Computed values

| formula | symmetry | case | functional | remark | result |
|---|---|---|---|---|---|
| cubic NiSrBaSbO$_{6}$ | F$\bar{4}$3m, cubic | +2% biaxial strain in the (001) plane | PBEsol+DMFT | - | largest lasting moment of a d shell in the paramagnet 0.731 μB; largest instantaneous moment of a d shell 1.401 μB; mass enhancement of the quasiparticles 2.673 |
| monoclinic AlIn$_{5}$As$_{6}$ | Pm, monoclinic | - | HSE06 | - | calculated band gap 0.73 eV |
| A15 V$_{3}$Ge | - | - | WC | - | density of states within about 0.2 eV of the Fermi level 1.550 states/eV per atom |
| monoclinic Sb$_{7}$PS$_{12}$ | Pm, monoclinic | - | rev-vdW-DF2 | - | mean electron effective mass 0.46 electron masses |
| cubic Bi$_{3}$Sn$_{4}$In$_{4}$Sb | P$\bar{4}$3m, cubic | at 1 GPa | r2SCAN | - | volume 32.5 Å³ per atom |
| MgCdSe2 | R3m | - | r2SCAN | - | bulk modulus 51 GPa |
| half-Heusler PtTiGe | F$\bar{4}$3m, cubic | -1.2% biaxial strain in the (110) plane | r2SCAN | - | volume 17.3 Å³ per atom |
| monoclinic Ti$_{2}$HfPb$_{3}$O$_{9}$ | Pm, monoclinic | - | PBEsol | doubtful | mean electron effective mass 1.05 electron masses |